DFT results

Crystal; Symmetry; Theory; Result
B20 osmium monosilicide; -; the study of doping limits (r²SCAN, against HSE06's band edges); "Fermi-level limit for hole doping, measured upward from the top of the valence band -0.85 eV; n-type doping limit below the conduction band minimum 0.37 eV"
ScGa3N4; Pmn21; the study of doping limits (r²SCAN, against HSE06's band edges); "Fermi-level limit for hole doping, measured upward from the top of the valence band 0.85 eV; n-type doping limit below the conduction band minimum -0.45 eV; higher of the two doping limits, each measured into the gap from its band edge 0.85 eV"
HfNa₂NbO₁₂PSi₂; Cc; the study of doping limits (r²SCAN, against HSE06's band edges); Fermi-level limit for hole doping, measured upward from the top of the valence band 2.61 eV
B₂O₅Ti; Pbcn; the study of doping limits (r²SCAN, against HSE06's band edges); "Fermi-level limit for hole doping, measured upward from the top of the valence band 1.53 eV; n-type doping limit below the conduction band minimum -0.61 eV"
Cs₂CdSe₂ (cesium cadmium selenide); Ibam; the study of doping limits (r²SCAN+rVV10, against HSE06's band edges); "Fermi-level limit for hole doping, measured upward from the top of the valence band 0.17 eV; n-type doping limit below the conduction band minimum 0.32 eV"
La₂Ti₃O₉ (lanthanum titanium oxide); I4/mcm; the study of doping limits (r²SCAN, against HSE06's band edges); "Fermi-level limit for hole doping, measured upward from the top of the valence band 2.14 eV; n-type doping limit below the conduction band minimum -0.29 eV"
CdZnSn2N4; I-4; the study of doping limits (r²SCAN+rVV10, against HSE06's band edges); "Fermi-level limit for hole doping, measured upward from the top of the valence band 1.46 eV; n-type doping limit below the conduction band minimum -1.75 eV"
rock-salt ScN; Fm-3m; the study of doping limits (r²SCAN+rVV10, against HSE06's band edges); "Fermi-level limit for hole doping, measured upward from the top of the valence band -0.52 eV; n-type doping limit below the conduction band minimum -2.58 eV"